Computed values

Crystal  System  Theory  Remark  Isotropic ¹¹⁵In hyperfine coupling [MHz]  Principal ¹¹⁵In hyperfine value (smallest in size) [MHz]  Principal ¹¹⁵In hyperfine value (middle in size) [MHz]  Principal ¹¹⁵In hyperfine value (largest in size) [MHz]
low-density amorphous InGaZnO4 (4.75 g/cm³)  In atom (neighbours O at 2.11, 2.11 and 2.14 Å; nearest metal Zn at 3.33 Å; 2.36 Å from the defect) with the most spin in its sphere at an O vacancy (charge +1; the missing O was bonded to 1 In, 1 Ga and 2 Zn; nearest metals Zn at 2.1 Å, Ga at 2.2 Å, In at 2.4 Å, Zn at 2.9 Å and Zn at 2.9 Å)  DFT (r2SCAN)  not checked against measurements; a learned potential made the glass; this method's Ga and In couplings were 30 to 70% too small in two measured radicals; the isotropic part lacks core polarization; this form is never the stable one in HSE06  6658  6564  6567  6843